the transition state for the gas-phase protolysis reaction WF₆ + CH₃CH₂OH → W(CH₃CH₂O)F₅ + HF (singlet path) was studied in ωB97X-D3(BJ), where its W-F distance (breaking bond) equals 2.23 angstrom, its W-F Mayer bond order (breaking bond) equals 0.45, its H-O distance (breaking bond) equals 1.27 angstrom, its H-O Mayer bond order (breaking bond) equals 0.34, its interatomic distance R(W-O) of the incipient bond equals 1.99 angstrom and its Mayer's bond order for the nascent tungsten-oxygen bond equals 0.85. Within ωB97X-D3(BJ), the transition state for gas-phase ligand exchange between WH₂F₄ and SiH₄ to give WH₃F₃ and SiH₃F (singlet path) (remark: a structure keeps a stray imaginary mode) is found to have a W-F distance (breaking bond) of 2.15 angstrom, a W-F Mayer bond order (breaking bond) of 0.32, a Si-H distance (breaking bond) of 1.80 angstrom, a Si-H Mayer bond order (breaking bond) of 0.38, an interatomic distance R(W-H) of the incipient bond of 1.79 angstrom and a Mayer's bond order for the nascent tungsten-hydrogen bond of 0.54. the transition state for the gas-phase protolysis reaction WOCl₃F + HCl → WOCl₄ + HF (singlet path) was studied in ωB97X-D3(BJ), where its W-F distance (breaking bond) equals 2.13 angstrom, its W-F Mayer bond order (breaking bond) equals 0.45, its H-Cl distance (breaking bond) equals 1.59 angstrom, its H-Cl Mayer bond order (breaking bond) equals 0.46, its interatomic distance R(W-Cl) of the incipient bond equals 2.64 angstrom and its Mayer's bond order for the nascent tungsten-chlorine bond equals 0.53. Within ωB97X-D3(BJ), the protolytic elimination of CH₄ from W(CH₃)₅F + HF to form W(CH₃)₄F₂ in the gas phase is found to have a newly formed W–F bond distance in product 1 of 1.88 angstrom, a Mayer's bond order for the new tungsten-fluorine bond in the first-listed product of 0.97, a Hirshfeld partial charge on the W atom of the first product of 0.74 e, a r_H–C (new bond in product 2) of 1.10 angstrom and a Mayer bond index for the H-C bond formed in the second product of 1.00.